| Formula | Space group | Case | Method | Ionization potential [eV] |
|---|---|---|---|---|
| Gd2YO3ClF2 | P4/nmm | (001) surface | r2SCAN+rVV10 | 7.5 |
| Mg2Mo3O8 | P63mc | (11-20) surface | r2SCAN+U+rVV10 | 6.1 |
| (SF6)(F2) | C2/c | (110) surface | r2SCAN+rVV10 | 9.7 |
| orthorhombic Al₂Ba₆Te₃O₁₈ (110) | Immm, orthorhombic | - | r2SCAN | 4.6 |
| trigonal TaAgTeO₆ (0001) | P312, trigonal | - | r2SCAN | 6.0 |
| Ga2SbAs | I-42d | (110) surface | r2SCAN+rVV10 | 4.9 |
| cubic Pa₂Ba₂O₇ (110) | Fd-3m, cubic | - | r2SCAN | 3.8 |
| monoclinic Sr₁₀As₂Se₇ (10-1) | P2₁/c, monoclinic | - | r2SCAN | 3.5 |
| rhombohedral K₂HF (10-14) | R-3m, rhombohedral | - | r2SCAN | 3.9 |
| cubic NaBaGeTaO₆ (110) | F-43m, cubic | - | r2SCAN | 6.4 |
| orthorhombic TcCuO₄ (010) | Cmcm, orthorhombic | - | r2SCAN+U+rVV10 | 6.4 |
| triclinic Sn(AsO₄)(OH)·H₂O (001) | P-1, triclinic | - | r2SCAN | 6.5 |
| CaAl2S4 | Pnma | (301) surface | r2SCAN | 6.1 |
| rhombohedral yttrium oxyfluoride (0001) | - | - | r2SCAN | 6.7 |
| tetragonal K₂Rb₂OCl₂ (001) | I4/mmm, tetragonal | - | r2SCAN+rVV10 | 2.1 |
| K2NiF4-type dicalcium silicate (001) | I4/mmm, tetragonal | - | r2SCAN | 4.1 |